Calculated properties

r2SCAN gives an O atom (bonded to 3 In and 1 Ga; to 2 In and 1 Ga without the defect; 2.35 Å from the defect) at interstitial H (charge -1; as H on metal; nearest metals Ga at 1.6 Å, Ga at 2.1 Å, Ga at 3.1 Å, In at 3.2 Å and In at 3.2 Å) in non-crystalline In–Ga–Zn oxide with [In]:[Ga]:[Zn] = 3:1:1 (remark: such values missed their lab check; a learned potential made the glass; usually not the lowest form at this charge) an electric quadrupole coupling constant C_Q of the O-17 nucleus of -3.33 MHz and an electric-field-gradient (EFG) asymmetry η of 0.69. rev-vdW-DF2//r2SCAN+rVV10 predicts that AlEt3 adsorbed on α-cristobalite SiO2(101) with 4.9 single silanols per nm² (molecularly adsorbed at 0.61 per nm²) (remark: the same calculation in r2SCAN+rVV10 missed its lab check; counts from the monomer, though the vapour can be largely dimers) has an adsorption energy (negative if bound) of -1.15 eV. HISS gives Ga on the N site (Ga_N) in wurtzite GaN (overall spin moment 2 μB when the defect charge is +2, 3 μB when it is +1) (remark: such values missed their lab check) a Franck–Condon shift d_FC in charge state +2, from the geometry of charge state +1 of 0.73 eV, a mean number of phonons emitted (Huang–Rhys factor) on relaxing in charge state +2 from the charge +1 geometry of 27, an effective vibrational quantum ħΩ at charge +2 along the generalized coordinate Q between charge states +2 and +1 of 23 meV, a Franck–Condon shift d_FC in charge state +1, from the geometry of charge state +2 of 0.91 eV, a mean number of phonons emitted (Huang–Rhys factor) on relaxing in charge state +1 from the charge +2 geometry of 26 and an effective vibrational quantum ħΩ at charge +1 along the generalized coordinate Q between charge states +2 and +1 of 31 meV. DD-PBE0 on r2SCAN geometries gives an extra Be atom in amorphous Si3N4 (charge +2, Fermi level at mid-gap, mean over cells' lowest sites) (remark: not checked against measurements; a learned potential made the glass; the guest binds to a flaw of the glass in some cells) a solution energy relative to a free Be atom of -4.26 eV. LC-ωPBE-D3(BJ)/SMD//B3LYP-D4 predicts that the aqueous cleavage of the Zn-O bond of Zn(OH)(H2O)2-OZn(OH)(H2O)2 (a cluster model of an oxide of In, Ga, Zn or Sn, such as IGZO or ITO) by HBr (3 further explicit waters, etchant at 1 mol/L, its parts already together, a path on which the metal first binds the new group) (remark: this method missed its lab check; includes the metal's uptake of water; the metal may hold too few waters; forms with a further bridge, which can be much lower, were left out) has a G(reactant complex) − G(separated reactants) at 25 °C of -60.9 kJ/mol, a Gibbs free energy of the first transition state (Zn-Br bond formation and Zn-O bond cleavage) relative to the separated reactants at 25 °C of -42.8 kJ/mol, an intermediate free energy referenced to the free reactants (bond not yet broken, entering group other than water bonded to the metal, 25 °C) of -87.8 kJ/mol, a Gibbs energy of the second transition state relative to the separated reactants (Zn-O forms and Zn-O breaks, 25 °C) of -47.6 kJ/mol and a ΔG of the product complex vs. separated reactants (25 °C) of -75.5 kJ/mol. r2SCAN gives an O atom (neighbours Ga at 1.86 Å (which has 4 O), Ga at 1.96 Å (5 O), In at 2.24 Å (6 O), Ga at 2.33 Å (5 O)) in non-crystalline In–Ga–Zn oxide with [In]:[Ga]:[Zn] = 2:1:3 (non-defective cell, melt-quench realization 1) (remark: not checked against measurements; a learned potential made the glass) an initial-state O 1s binding energy relative to the average for oxygen in the defect-free film of 0.38 eV. PBEsol predicts that Si in the symmetric tilt Σ3(112)/[11̄0] GB of fcc Ir (one impurity atom per 0.72 nm²) (remark: only its sign in r2SCAN was checked against measurements) has a Δ(2γ_int) per solute atom in the Rice-Wang model, solute at its most stable site on either fracture surface (negative = embrittling) of -1.28 eV. HSE06 (relaxed in HSE06) gives interstitial N₂ in a-InGaZnO with In:Ga:Zn = 2:2:1 (adjacent to a void, where the charge 0 state is an N₂ molecule with no metal bound to either N, Fermi energy at the conduction band edge, relative to gaseous N₂) (remark: a learned potential made the glass; not checked against measurements; without dispersion; one site in one model) a formation energy in charge state 0 of 1.46 eV. transition-state theory on optB88-vdW//r2SCAN+rVV10 gives the reaction [C2H3O2]* + Mo(NMe2)4 → NMe2* + [C2H3O2]Mo(NMe2)3* (Mo(NMe2)4 = tetrakis(dimethylamido)molybdenum) at a full inhibitor layer of acetic acid (bound by AcOH → C2H3O2* + ½ H2; 7.4 per nm²) on clean (110) facet of W (1.48 nm² periodic slab, gas held at 10 Pa) (remark: not checked against measurements; from a constrained structure, not a true saddle; with estimated vibrations) a base-10 logarithm of the unimolecular rate constant from the adsorbed state in s⁻¹ at 250 °C of -70.2. r2SCAN+rVV10 gives wurtzite AlN containing 16.7 at.% indium relative to total cations ((0001) growth plane, 0% biaxial strain, disorder represented by a single quasi-random Al₄₀In₈N₄₈ supercell) an effective CN of Al of 4.0, a mean Al bond length of 1.900 angstrom, an effective CN of In of 4.0, a mean In bond length of 2.115 angstrom, an effective CN of N of 3.8 and a mean N bond length of 1.918 angstrom. HSE06 (relaxed in HSE06) gives oxygen interstitial defect in amorphous In-Ga-Zn oxide of metal composition In:Ga:Zn = 1:1:2 (at a site where it rests at charge 0 as a peroxide ion, with O bonded to Ga at 1.93 Å, In at 2.19 Å, and O bonded to In at 2.07 Å, Zn at 2.20 Å, Fermi level at the conduction band minimum, against ½O2) (remark: a learned potential made the glass; not checked against measurements, and a related check on crystals missed; one site in one model) a formation energy in charge state 0 of 1.14 eV, a formation energy in charge state -1 of 0.42 eV and a formation energy in charge state -2 of -0.78 eV. r2SCAN predicts that an interstitial Ir atom (Irᵢ) in 4H-SiC (overall spin moment 1 μB when the defect charge is +2, 0 μB when it is +1, metastable arrangement when it is +2) (remark: one charge is never the lowest (negative U); this method missed its lab check) has a double donor level (+2/+1) above E_v of 0.01 eV and a double donor level (+2/+1) below E_c of 2.60 eV. PBEsol predicts that polar orthorhombic (Pca21) ZrO2 with Ta on 3.12% of the cation sites and N on 1.56% of the anion sites (stress-free, one quasi-random Zr31TaO63N cell, uniform polarization reversal with the polar and spacer layers swapping roles) (remark: not checked against measurements) has an energy offset of the reversed-polarization state from the starting state, without dopant migration of 6.6 meV per formula unit and a P_s along c (ΔP/2) of 54.8 μC/cm2. RPBE + transition-state theory with r2SCAN vibrations gives an Al vacancy (V_Al) in Al₃Y intermetallic in P6₃/mmc (remark: the same calculation in r2SCAN missed its lab check on diffusion in compounds) a log₁₀(D_d / cm² s⁻¹) of the defect itself at 300 °C, perpendicular to the c axis of -16.5. PBEsol + Boltzmann transport with a constant mean free path predicts that beta-MoGe2 in I4/mmm (r2SCAN structure) (remark: the same calculation in r2SCAN missed its lab check; the mean Hall coefficient's sign depends on the scattering that is assumed) has an ordinary Hall effect (OHE) coefficient in a weak a-axis magnetic field at 295 K (negative for electrons) of -17.3 ×10⁻¹⁰ m³/C, a weak-field ordinary Hall constant at 295 K for a c-axis field (positive if hole-like) of 26.0 ×10⁻¹⁰ m³/C and a low-field ordinary Hall constant at 295 K, averaged over field directions (positive if hole-like) of -2.83 ×10⁻¹⁰ m³/C. HSE06 predicts that a substitutional Al impurity at the Si site (Al_Si) in sinoite (Si₂N₂O) (overall spin moment 1 μB when the defect charge is 0, 0 μB when it is -1) (remark: from an extrapolated curve; such barriers missed their lab check, and real ones can be far lower) has a hole capture barrier E_b (classical, CCD, initial charge state q = -1) of 0.00 eV and a ΔE_b for h⁺ capture (Marcus), initial charge state -1 of 0.00 eV. optB88-vdW//rev-vdW-DF2 predicts that the reaction H2O* → OH* + H* on Ni-terminated δ-Ni2Si(100) (axes b < a < c) (remark: the same calculation in rev-vdW-DF2 missed its lab check) has an activation energy from the adsorbed reactant of 0.99 eV and an E_TS relative to the gas-phase reactant of 0.33 eV. ωB97M-V/C-PCM//B3LYP-D4 predicts that GeH(GeH₃)₂-H oxidation at the Ge-H bond (Ge cluster model, oxidant: HO₂⁻, solvent: water) (microsolvated by 2 additional waters, 1 mol/L etchant, concerted oxidation) (remark: this method missed its lab check; probably too high, as this functional overestimates saddles with a long O-O bond) has a free-energy barrier from the separated reactants for formation of the Ge–O and H–O bonds with cleavage of the Ge–H and O–O bonds at 25 °C of 146.5 kJ/mol. transition-state theory on RPBE with r2SCAN+rVV10's prefactor gives a single Cu adatom at an A-type step on Cu(111) with Ag in every other edge site (remark: the same calculation in r2SCAN+rVV10 missed its lab check on barriers; the added element's arrangement is assumed) an interlayer mass-transport rate per path, hopping mechanism, downward, at 25 °C of 76 s⁻¹, an interlayer mass-transport rate per path, hopping mechanism, downward, at 100 °C of 10000 s⁻¹, an interlayer mass-transport rate per path, hopping mechanism, downward, at 250 °C of 2.6e+06 s⁻¹ and an interlayer mass-transport rate per path, hopping mechanism, downward, at 400 °C of 5.8e+07 s⁻¹. r2SCAN-D4//PBE0-D3(BJ) gives the gas-phase reaction InH3(NH3) → InH3 + NH3 (remark: this method missed its lab check) a BDE at 298 K of 76.4 kJ/mol. RPBE//rev-vdW-DF2 predicts that the reaction CH3C(O)NCH* + O* → CH3C(O)NC* + OH* on Ru(10-15) (remark: not checked against measurements) has a ΔE of reaction with adsorbates at infinite separation of 0.03 eV. r2SCAN with HSE06 band edges gives Ce at the Ge position in zinc-blende GeSi (at chemical potentials of 0 eV (Ce) and 0 eV (Ge) with respect to the elemental reference phases) (remark: not converged with the cell's size; not checked against measurements) a formation energy E_f of the defect with charge +2 for a Fermi level at the top of the valence band of 2.45 eV, a formation energy E_f of the defect with charge +1 for a Fermi level at the top of the valence band of 2.05 eV, a formation energy E_f of the defect with charge 0 for a Fermi level at the top of the valence band of 2.45 eV, a formation energy E_f of the defect with charge -1 for a Fermi level at the top of the valence band of 2.89 eV, a formation energy E_f of the defect with charge -2 for a Fermi level at the top of the valence band of 4.36 eV and a defect formation energy E^f for a mid-gap Fermi level of 2.35 eV. ωB97X-D3(BJ) gives gaseous BaCl2⁻ (doublet, anion of: barium dichloride) a harmonic frequency ω_1 (of 3 modes, lowest first) of 51 cm^-1, a harmonic frequency ω_2 (of 3 modes, lowest first) of 241 cm^-1 and a harmonic frequency ω_3 (of 3 modes, lowest first) of 242 cm^-1. transition-state theory on ωB97M-V//r2SCAN+rVV10 predicts that the reaction O-H* + Ti(NMe2)4 → O-Ti(NMe2)3* + HNMe2 (Ti(NMe2)4 = tetrakis(dimethylamido)titanium) on a-TiO₂ with a surface OH coverage of 4.1 per nm² (1.46 nm² periodic slab, gas held at 10 Pa) (remark: r2SCAN+rVV10 missed its lab check on sticking probabilities; an upper limit; no saddle was found; one patch of a glass that a learned potential made) has a log10 of the fraction of impinging molecules that react at 250 °C of 0.0.